When H hopping between interstitial positions in osmium (P63/mmc, hexagonal) ((001) in-plane diffusion, the slowest direction, tunnelling not included) is calculated with r2SCAN+rVV10 + harmonic transition-state theory on rescaled r2SCAN geometries and vibrations (remark: the same calculation in r2SCAN missed its lab check on activation energies), the log10 diffusivity (m²/s, T = 100 °C) is -17.3, the log10 diffusivity (m²/s, T = 400 °C) is -12.3, the log10 diffusivity (m²/s, T = 800 °C) is -10.0, the activation energy for diffusion from the Arrhenius slope at 400 °C is 0.83 eV and the log₁₀[D₀/(m² s⁻¹)] at 400 °C is -6.1.
When an O atom (bonded to 3 In and 1 Ga; 3.04 Å from the defect) at interstitial H (charge +1; as a hydroxyl; nearest metals Ga at 2.4 Å, In at 2.5 Å, In at 2.7 Å, In at 2.9 Å and In at 3.0 Å) in amorphous InGaZnO4 is calculated with HSE06 on r2SCAN geometries (remark: such values missed their lab check; a learned potential made the glass), the ¹⁷O quadrupole coupling constant (C_Q) is 3.81 MHz.
We ran r2SCAN meta-GGA on heavily chlorine-doped SnO2 (P42/mnm) with 1.04% oxygen-site substitution (5.7×10²⁰ cm⁻³) (periodic neutral dopants on C2v sites, pristine r2SCAN cell, no SOC) (remark: not checked against measurements; another form is close in energy, and other methods may prefer it) and found that its zone-folding-corrected Fermi velocity ratio vF(doped)/vF(undoped band) is 0.99, its band-unfolding weight on the Fermi surface is 98 %, its fraction of the band's weight on chlorine at the Fermi surface is 0.7 % and its wavefunction weight of the undoped band on the replaced atom at kF is 0.5 %.
When V2B3 (Cmcm, orthorhombic) is calculated with r2SCAN meta-GGA (remark: not checked against measurements), the square of the intraband plasma energy along the a axis is 21.3 eV², the bb component of the squared intraband plasma frequency, (ħω_p,bb)² is 16.4 eV² and the c-axis Drude plasma energy squared is 25.9 eV².
We ran r2SCAN meta-GGA on a vacancy of N in BN (F-43m) (charge +3) (remark: such values missed their lab check, which had only other elements) and found that its B 1s core-electron binding energy shift ΔCEBE referenced to defect-free bulk (initial-state model, mean of 4 atoms at a distance of 1.9 Å from the defect centre) is 2.60 eV.
We ran r2SCAN+rVV10//rev-vdW-DF2 on the decomposition step of surface-bound cyclic CH(O)CH2CH2CHCHCH to cyclic CH(O)CH2CHCHCHCH plus adsorbed H on Rh(111) (remark: not checked against measurements; the slab's lower magnetic state isn't used) and found that its ΔrE for separately adsorbed species is -0.26 eV.
We ran r2SCAN meta-GGA on tantalum(III) nitride (P-6m2, hexagonal) (isostructural with WC, tensile axis [0001], superposed isotropic tensile stress held at 2 GPa, remaining stresses relaxed, stress and strain with respect to the hydrostatically expanded crystal) and found that its strain enthalpy at 1% tensile strain is 2.6 meV per atom, its strain enthalpy at 2.5% tensile strain is 16.1 meV per atom, its strain enthalpy at 5% tensile strain is 61.8 meV per atom, its strain enthalpy at 7.5% tensile strain is 133.6 meV per atom, its strain enthalpy at 10% tensile strain is 228.5 meV per atom and its strain enthalpy at 12.5% tensile strain is 343.7 meV per atom.
We ran r2SCAN+rVV10 on (Mg, Ta)-codoped w-AlN with Mg on 16.7% and Ta on 8.33% of cation sites (film orientation (0001), -1% biaxial strain, Al36Mg8Ta4N48 simulation cell, one quasi-random structure) and found that its mean BEC of N perpendicular to c is -2.55 e and its average Born effective charge of N along the c axis is -2.72 e.
When gaseous Ir(MeCp)(chd) (chd: 1,3-cyclohexadiene) is calculated with PBE0-D3(BJ), the electric dipole moment is 1.13 D, the ε_HOMO is -5.67 eV, the calculated HOMO–LUMO gap is 5.47 eV, the zero-point vibrational correction is 624.0 kJ mol⁻¹, the molar entropy under standard conditions of pressure, 298 K is 450 J/(mol K) and the harmonic IR peak position of the most intense band is 3030 cm⁻¹.
When WCp2H2 adsorbed on α-cristobalite SiO2(101) with 4.9 single silanols per nm² (0.61 intact molecules per nm²) is calculated with r2SCAN+rVV10 (remark: this method missed its lab check), the adsorbate binding energy Eb (more negative = stronger binding) is -1.10 eV.
When gaseous SrCl (name: strontium monochloride) is calculated with binary-encounter-Bethe (BEB) theory on Hartree-Fock orbitals with an ωB97M-V threshold (remark: not checked against measurements), the maximum total electron-impact ionization cross section is 9.07 Å² and the peak position of the electron-impact ionization cross section is 42 eV.
We ran DFT (PBEsol) on CaGaGe (P63/mmc, hexagonal) (structure optimized with r2SCAN) and found that its ρλ along the a axis at constant λ is 48.9 ×10⁻¹⁶ Ω m², its ρ₀λ product along c (constant mean free path approximation) is 25.1 ×10⁻¹⁶ Ω m² and its resistivity scaling figure of merit ρλ (constant-λ approximation, from orientation-averaged σ) is 37.2 ×10⁻¹⁶ Ω m².
We ran B2GP-PLYP-D3(BJ)//ωB97X-D3(BJ) on the gas-phase ion-pair formation e⁻ + SiF4(thf) → SiF3(thf)⁺ + F⁻ + e⁻ (thf: tetrahydrofuran) (remark: not checked against measurements) and found that its reaction threshold energy from thermochemistry at 0 K is 8.35 eV.
When a full inhibitor layer of (dimethylamino)trimethylsilane (bound by SiMe3(NMe2) + H* → SiC3H9* + C2H7N) on wurtzite ZnO(0001) surface hydroxylated with 5.6 OH/nm² at bridging sites (lateral cell area 1.44 nm², 2.8 molecules per square nanometre) is calculated with r2SCAN+rVV10 (remark: this layer may not form), the mean surface-adsorbate Si-O bond length is 1.63 angstrom, the Bader charge of the largest adsorbed moiety of a molecule, averaged over the molecules is 0.80 e and the dipole moment change per cell with respect to the uninhibited surface (positive end outward = positive) is -0.60 e Å.
When the recoil ejection of O from the surface of bare rutile GeO2(110) (kick along the outward normal to the O atom, which has 2 O-Ge bonds to the surface and is outermost, 1.07 nm² cell at 0 K) is calculated with RPBE on r2SCAN geometries (remark: not checked against measurements), the unrelaxed removal energy of neutral O (all atoms fixed) is 5.72 eV.
When R3m InGaZnO4 with 11.1% of the Ga atoms replaced by Ti (1.4×10²¹ cm⁻³) (Ga and Zn ordered into separate layers, periodic impurities in the neutral charge state, lattice vectors from r2SCAN before doping, SOC off) is calculated with LAK on r2SCAN geometries (remark: not checked against measurements), the rigid-band EF − E_CBM of the pure host at equal electron concentration is 1.309 eV and the rigid-band density of states at the Fermi level of the undoped host at the same electron concentration is 2.1e+21 per eV per cm³.
When an O atom (bonded to 3 In and 1 Zn; 3.12 Å from the defect) at an O vacancy (charge +2; the missing O was bonded to 1 In and 2 Ga; nearest metals Ga at 2.2 Å, In at 2.6 Å, Ga at 3.0 Å, Zn at 3.4 Å and In at 3.5 Å) in amorphous In-Ga-Zn oxide (In:Ga:Zn = 1:3:2) is calculated with LAK on r2SCAN geometries (remark: such values missed their lab check; a learned potential made the glass; includes a lasting rearrangement of the glass; the sign means little, as η is near 1), the ¹⁷O quadrupole coupling constant (C_Q) is 2.60 MHz.
We ran rev-vdW-DF2 on SiH3F(a) → SiH3(a) + F(a) on the Mo(110) facet (remark: it probably has a faster way to split) and found that its breaking F-Si bond distance at the TS is 2.11 angstrom, its imaginary frequency of the transition state (magnitude, rigid slab) is 178 cm⁻¹, its net Bader charge of the adsorbate at the transition state is -0.90 e and its ZPE(TS) − ZPE(reactant state) is -0.06 eV.
We ran scalar-relativistic r2SCAN on a pair of neutral Si and I atoms in vacuum (spin treatment: unrestricted, state: lowest found) and found that its number of spin-up minus spin-down electrons with the atoms 2 Å apart is 1 and its number of spin-up minus spin-down electrons with the atoms 2.2 Å apart is 1.
We ran DFT (PBEsol) on the band of the Si-H stretch of SiH bonded to Cl and two Si (one mode per cell) at the reacting site before the step Cl* + H* → HCl(g) (with one atom from each of two neighbouring top atoms that aren't dimerised (SiH-Cl and GeH-H); each site atom also has an outer H) on otherwise H-terminated Si(001)-2×1 (2.4 nm² supercell) (remark: not checked against measurements) and found that its absolute IR intensity A per cell (E-field perpendicular to the surface) is 0.0 km/mol.
We ran transition-state theory on rev-vdW-DF2//r2SCAN+rVV10 on the etch step HBr(g) → Br (on 1 Ti) + H (on 1 O) (HBr splitting its H-Br bond, starting over Ti and O) on hydroxylated anatase TiO2(001) carrying 4.7 singly coordinated OH per nm² (surface unit cell of 1.28 nm²) (remark: not checked against measurements) and found that its log10 of the rate per empty site in s⁻¹ for gas-phase reactant at 1 Torr crossing the barrier at 25 °C is 3.8, its log10 of the rate per empty site in s⁻¹ for gas-phase reactant at 1 Torr crossing the barrier at 250 °C is 3.3, its log10 of the rate per empty site in s⁻¹ for gas-phase reactant at 1 Torr crossing the barrier at 600 °C is 3.3, its log10 k_ads→TS (s⁻¹) at 25 °C, adsorbed state as reactant is 10.1 and its log10 k_ads→TS (s⁻¹) at 250 °C, adsorbed state as reactant is 10.9.
We ran harmonic transition-state theory on RPBE//rev-vdW-DF2 on the reaction CCH2CH2CH(O)CHC* + O* → CCH2CHCH(O)CHC* + OH* on Ru(0001) and found that its log10 of the site-normalized forward rate constant in s⁻¹ at unit coverages, 200 °C is -8.6, its log10 of the site-normalized forward rate constant in s⁻¹ at unit coverages, 300 °C is -4.7, its log10 of the site-normalized forward rate constant in s⁻¹ at unit coverages, 400 °C is -2.0 and its log10 of the reverse rate constant in s⁻¹ at 300 °C, per site at unit coverages is 3.9.
We ran RPBE-D3(0) on r2SCAN+rVV10 geometries on one Kr atom on free-standing pristine hexagonal bilayer SiO2 (remark: r2SCAN+rVV10 missed its lab check on the few such cases measured; partly strain, at r2SCAN+rVV10's lattice constant) and found that its ΔE (free gas → permeation TS) is 2.22 eV, its permeation barrier from the physisorbed state is 2.35 eV and its ΔE‡ (in-pore well → highest point of the path through) is 1.70 eV.
We ran r2SCAN meta-GGA on an O atom (bonded to 4 In; 2.83 Å from the defect) at an O vacancy holding two H (charge 0; as two H on metals; the missing O was bonded to 3 In; nearest metals In at 1.9 Å, In at 2.1 Å, In at 2.1 Å, In at 3.7 Å and In at 3.7 Å) in amorphous oxide of In and Ga in the atomic ratio 3:1 (remark: such values missed their lab check; a learned potential made the glass) and found that its ¹⁷O quadrupole coupling constant (C_Q) is 3.69 MHz and its quadrupolar asymmetry parameter ηQ is 0.23.